formula  functional  remark  result
P-on-S substitutional defect in unsupported monolayer 2H-MoS2 subjected to 2% equibiaxial compression  HSE  a lower bound, as the guest's own compounds aren't counted; not checked against measurements  neutral formation energy, Mo-rich, with P from black P 0.78 eV; neutral formation energy, S-rich, with P from black P 2.22 eV
free-standing 2H-WSe2 ML with Sn at one W site and an H atom adsorbed beside it  r2SCAN+rVV10  the same atoms are lower as another defect; not checked against measurements  formation energy when neutral (from α-Sn, H2 gas and bcc W) 4.47 eV
Fe on Zr's site in free-standing monolayer 1T-ZrS2  rev-vdW-DF2  a lower bound, as the guest's own compounds aren't counted; not checked against measurements  formation energy of the neutral defect under Zr-rich conditions, with μ_Fe referenced to bcc Fe 5.19 eV; formation energy of the neutral defect under S-rich conditions, with μ_Fe referenced to bcc Fe 0.49 eV